{"compound": "RuNiSi", "space_group": "Pnma", "method": "r2SCAN+rVV10", "near-Fermi-level density of states (DOS, window half-width ≈ 0.4 eV) [states/eV per atom]": 0.762}
{"compound": "L12 Ni₃In", "system": "Ru substituting for In (Ru(In)), substitution level 1/8", "method": "r2SCAN-L", "near-Fermi-level density of states (DOS, window half-width ≈ 0.4 eV) [states/eV per atom]": 0.975, "spin polarization near the Fermi level [%]": -20.68, "M_tot per cell [μB]": 5.643, "maximum spin magnetic moment on a single atom [μB]": 0.709}
{"compound": "B1 HfN", "method": "PBEsol+SOC", "near-Fermi-level density of states (DOS, window half-width ≈ 0.4 eV) [states/eV per atom]": 0.290}
{"compound": "triclinic La₂Ti₁₃Se₁₂", "space_group": "P1", "system": "intermediate pair", "method": "GGA-PBEsol", "near-Fermi-level density of states (DOS, window half-width ≈ 0.4 eV) [states/eV per atom]": 0.767, "pair association energy (negative favors association) [eV]": -1.357}
{"compound": "TaMoCuAl8", "space_group": "Cm", "system": "neutral Mo-on-Al antisite (next to 7 Al, 3 Cu and 2 Mo), 33-atom cell", "method": "optB88-vdW", "near-Fermi-level density of states (DOS, window half-width ≈ 0.4 eV) [states/eV per atom]": 0.354}
{"compound": "SrW4O12", "space_group": "Im-3m", "system": "neutral W vacancy, 34-atom cell", "method": "HSE", "near-Fermi-level density of states (DOS, window half-width ≈ 0.4 eV) [states/eV per atom]": 0.206}
{"compound": "δ′-NbN", "space_group": "P6₃/mmc", "method": "OFR2", "near-Fermi-level density of states (DOS, window half-width ≈ 0.4 eV) [states/eV per atom]": 0.206}
{"compound": "trigonal HfCo₂NiSi₅", "space_group": "P3m1", "method": "GGA-PBEsol", "near-Fermi-level density of states (DOS, window half-width ≈ 0.4 eV) [states/eV per atom]": 0.381}